WOBr2I2 (P1) / rev-vdW-DF2 (remark: doubtful) / direction-averaged hole mass m<sub>h</sub> (harmonic mean): 0.493 mₑ
ordered Hf<sub>0.5</sub>Zr<sub>0.5</sub>O<sub>2</sub> (Pm, #6) / HSEsol (remark: doubtful) / direction-averaged hole mass m<sub>h</sub> (harmonic mean): 2.685 mₑ
MgZn<sub>3</sub>STe<sub>3</sub> (Amm2, #38) / AM05 / direction-averaged hole mass m<sub>h</sub> (harmonic mean): 0.244 mₑ
Y<sub>2</sub>HfO<sub>5</sub> (Cmcm, #63), biaxially strained by +2.4% in the (001) plane, cell otherwise fixed / PBEsol / direction-averaged hole mass m<sub>h</sub> (harmonic mean): 1.688 mₑ / elastic strain energy: 18.50 meV/atom / avg. in-plane stress (+ = tension): 7.946 GPa